First-principles data

* Ir1 Ti4 Zn1 (space group No. 123): r2SCAN unscreened plasma energy of free electrons 3.60 eV, least unscreened plasma energy over polarisations 2.31 eV, lowest plasmon 14.81 eV, sunlight absorbed by an opaque piece 43 %, daylight through a 10 nm film 17 %, width of hyperbolic range 0.00 eV
* MnGa2AsO8 (space group Cmmm): r²SCAN+U unscreened plasma energy of free electrons 1.56 eV, least unscreened plasma energy over polarisations 1.28 eV, lowest plasmon 1.07 eV, width of clear window above plasmon 0.00 eV, sunlight absorbed by an opaque piece 82 %, daylight through a 10 nm film 86 %
* Ni2 Se2 Ta1 Te1 (space group No. 11): r²SCAN+rVV10 unscreened plasma energy of free electrons 1.84 eV, least unscreened plasma energy over polarisations 1.03 eV, lowest plasmon 19.17 eV, sunlight absorbed by an opaque piece 61 %, daylight through a 10 nm film 35 %, width of hyperbolic range 0.00 eV
* Ni1 Zn2 Zr1 (space group No. 63): r2SCAN unscreened plasma energy of free electrons 3.99 eV, least unscreened plasma energy over polarisations 3.80 eV, lowest plasmon 14.67 eV, plasmonic quality −ε1/ε2 at 633 nm 0.03, sunlight absorbed by an opaque piece 40 %, daylight through a 10 nm film 20 %
* MgZnGa6 (space group P4/mmm): r2SCAN unscreened plasma energy of free electrons 6.72 eV, least unscreened plasma energy over polarisations 5.88 eV, lowest plasmon 13.55 eV, plasmonic quality −ε1/ε2 at 633 nm 0.56, sunlight absorbed by an opaque piece 23 %, daylight through a 10 nm film 9 %
* B4 Ir1 Y1 (space group No. 65): r2SCAN unscreened plasma energy of free electrons 3.96 eV, least unscreened plasma energy over polarisations 3.24 eV, lowest plasmon 20.48 eV, sunlight absorbed by an opaque piece 56 %, daylight through a 10 nm film 42 %, width of hyperbolic range 0.27 eV
* Al1 Au6 Cu1 (space group No. 139): r2SCAN unscreened plasma energy of free electrons 7.12 eV, least unscreened plasma energy over polarisations 6.07 eV, plasmonic quality −ε1/ε2 at 633 nm 2.3, sunlight absorbed by an opaque piece 22 %, daylight through a 10 nm film 44 %, width of hyperbolic range 0.00 eV
* Ge1 In3 La3 Rh2 (space group No. 189): r2SCAN unscreened plasma energy of free electrons 2.80 eV, least unscreened plasma energy over polarisations 2.63 eV, lowest plasmon 12.15 eV, sunlight absorbed by an opaque piece 44 %, daylight through a 10 nm film 20 %, width of hyperbolic range 0.00 eV
* Al5 Ti3 (space group No. 123): r2SCAN unscreened plasma energy of free electrons 2.81 eV, least unscreened plasma energy over polarisations 2.31 eV, lowest plasmon 16.67 eV, plasmonic quality −ε1/ε2 at 633 nm 0.00, sunlight absorbed by an opaque piece 42 %, daylight through a 10 nm film 22 %
* B1 S5 Sc6 (space group No. 12): r2SCAN unscreened plasma energy of free electrons 4.26 eV, least unscreened plasma energy over polarisations 4.12 eV, lowest plasmon 1.49 eV, width of clear window above plasmon 0.00 eV, sunlight absorbed by an opaque piece 56 %, daylight through a 10 nm film 54 %
* YAg8Al4 (space group I4/mmm): r2SCAN unscreened plasma energy of free electrons 4.75 eV, least unscreened plasma energy over polarisations 4.62 eV, lowest plasmon 10.65 eV, plasmonic quality −ε1/ε2 at 633 nm 0.76, sunlight absorbed by an opaque piece 33 %, daylight through a 10 nm film 31 %
* Pd6 Y1 Zn1 (space group No. 123): r2SCAN unscreened plasma energy of free electrons 4.18 eV, least unscreened plasma energy over polarisations 4.07 eV, lowest plasmon 9.58 eV, sunlight absorbed by an opaque piece 42 %, daylight through a 10 nm film 21 %, width of hyperbolic range 0.00 eV
* Ca1 Ge2 Ir2 (space group No. 139): r2SCAN unscreened plasma energy of free electrons 4.34 eV, least unscreened plasma energy over polarisations 3.85 eV, lowest plasmon 16.04 eV, sunlight absorbed by an opaque piece 51 %, daylight through a 10 nm film 31 %, width of hyperbolic range 0.00 eV
* Mg2Pt9Bi (space group P4/mmm): r2SCAN unscreened plasma energy of free electrons 3.79 eV, least unscreened plasma energy over polarisations 2.79 eV, lowest plasmon 19.21 eV, plasmonic quality −ε1/ε2 at 633 nm 0.06, sunlight absorbed by an opaque piece 37 %, daylight through a 10 nm film 13 %
* V4MoAl (space group P4/mmm): r2SCAN unscreened plasma energy of free electrons 3.58 eV, least unscreened plasma energy over polarisations 2.19 eV, lowest plasmon 15.81 eV, plasmonic quality −ε1/ε2 at 633 nm 0.17, sunlight absorbed by an opaque piece 39 %, daylight through a 10 nm film 18 %
* Ni7 Ta2 (space group No. 12): r2SCAN unscreened plasma energy of free electrons 3.13 eV, least unscreened plasma energy over polarisations 2.61 eV, lowest plasmon 16.73 eV, plasmonic quality −ε1/ε2 at 633 nm 0.18, sunlight absorbed by an opaque piece 35 %, daylight through a 10 nm film 18 %
* Cu2 Ge1 In1 (space group No. 11): r2SCAN unscreened plasma energy of free electrons 7.01 eV, least unscreened plasma energy over polarisations 6.40 eV, lowest plasmon 13.79 eV, plasmonic quality −ε1/ε2 at 633 nm 0.65, sunlight absorbed by an opaque piece 25 %, daylight through a 10 nm film 17 %
* Al11 W4 (space group No. 2): r2SCAN unscreened plasma energy of free electrons 2.63 eV, least unscreened plasma energy over polarisations 1.87 eV, lowest plasmon 18.98 eV, sunlight absorbed by an opaque piece 52 %, daylight through a 10 nm film 23 %, width of hyperbolic range 0.00 eV
* anti-cotunnite Mg₂Sn: r2SCAN unscreened plasma energy of free electrons 3.15 eV, least unscreened plasma energy over polarisations 2.77 eV, lowest plasmon 0.71 eV, width of clear window above plasmon 0.00 eV, sunlight absorbed by an opaque piece 44 %, daylight through a 10 nm film 10 %
* Ta4FeNi (space group I422): r2SCAN unscreened plasma energy of free electrons 3.28 eV, lowest plasmon 20.72 eV, sunlight absorbed by an opaque piece 37 %, daylight through a 10 nm film 16 %, width of hyperbolic range 0.00 eV, mean interband ε2 from 800 to 2500 nm 55
* Ta5 W3 (space group No. 123): r2SCAN unscreened plasma energy of free electrons 6.90 eV, least unscreened plasma energy over polarisations 5.59 eV, lowest plasmon 23.92 eV, sunlight absorbed by an opaque piece 37 %, daylight through a 10 nm film 22 %, width of hyperbolic range 0.00 eV
* Rh5In2As (space group Pbam): r2SCAN unscreened plasma energy of free electrons 2.48 eV, least unscreened plasma energy over polarisations 2.04 eV, lowest plasmon 18.53 eV, plasmonic quality −ε1/ε2 at 633 nm 0.29, sunlight absorbed by an opaque piece 40 %, daylight through a 10 nm film 21 %
* Ga1 La1 Nb1 (space group No. 129): r2SCAN unscreened plasma energy of free electrons 3.39 eV, least unscreened plasma energy over polarisations 1.95 eV, lowest plasmon 13.82 eV, sunlight absorbed by an opaque piece 44 %, daylight through a 10 nm film 22 %, width of hyperbolic range 0.00 eV
* Mn2 Sc1 Sn2 (space group No. 139): r2SCAN unscreened plasma energy of free electrons 3.59 eV, least unscreened plasma energy over polarisations 3.35 eV, lowest plasmon 14.35 eV, sunlight absorbed by an opaque piece 47 %, daylight through a 10 nm film 28 %, width of hyperbolic range 0.00 eV
* SrPdAlSi2 (space group I-4m2): r2SCAN unscreened plasma energy of free electrons 4.43 eV, least unscreened plasma energy over polarisations 3.67 eV, lowest plasmon 14.98 eV, interband onset 0.35 eV, sunlight absorbed by an opaque piece 51 %, daylight through a 10 nm film 30 %
* Cu2 Ga1 Mg2 (space group No. 71): r2SCAN unscreened plasma energy of free electrons 6.77 eV, least unscreened plasma energy over polarisations 5.14 eV, lowest plasmon 12.96 eV, plasmonic quality −ε1/ε2 at 633 nm 1.3, sunlight absorbed by an opaque piece 27 %, daylight through a 10 nm film 38 %
* B2 Be1 Rh5 Sc2 (space group No. 127): r2SCAN unscreened plasma energy of free electrons 3.29 eV, least unscreened plasma energy over polarisations 3.05 eV, lowest plasmon 9.30 eV, sunlight absorbed by an opaque piece 48 %, daylight through a 10 nm film 24 %, width of hyperbolic range 0.00 eV
* In1 Pd8 Sr3 (space group No. 160): r2SCAN unscreened plasma energy of free electrons 2.78 eV, least unscreened plasma energy over polarisations 2.49 eV, lowest plasmon 8.71 eV, plasmonic quality −ε1/ε2 at 633 nm 0.36, sunlight absorbed by an opaque piece 40 %, daylight through a 10 nm film 28 %
* Nb1 Sn2 Ta4 (space group No. 166): r2SCAN unscreened plasma energy of free electrons 3.39 eV, least unscreened plasma energy over polarisations 3.29 eV, lowest plasmon 19.45 eV, sunlight absorbed by an opaque piece 44 %, daylight through a 10 nm film 22 %, width of hyperbolic range 0.00 eV
* Pt1 Sn3 Sr2 (space group No. 8): r2SCAN unscreened plasma energy of free electrons 2.59 eV, least unscreened plasma energy over polarisations 2.04 eV, lowest plasmon 11.97 eV, sunlight absorbed by an opaque piece 46 %, daylight through a 10 nm film 21 %, width of hyperbolic range 0.00 eV
* Pd5 Pt1 Sn4 (space group No. 71): r2SCAN unscreened plasma energy of free electrons 4.50 eV, least unscreened plasma energy over polarisations 4.09 eV, lowest plasmon 14.00 eV, plasmonic quality −ε1/ε2 at 633 nm 0.02, sunlight absorbed by an opaque piece 40 %, daylight through a 10 nm film 25 %
* Au1 Pd2 Sr3 (space group No. 65): r2SCAN unscreened plasma energy of free electrons 4.38 eV, least unscreened plasma energy over polarisations 4.18 eV, lowest plasmon 9.82 eV, plasmonic quality −ε1/ε2 at 633 nm 0.35, sunlight absorbed by an opaque piece 44 %, daylight through a 10 nm film 36 %